First-principles data

Calculations on SnSi3O6 (space group R3) (on the lattice of SnGe3O6) with hybrid DFT (HSE06) yield an electron band mass of 1.44 m_e.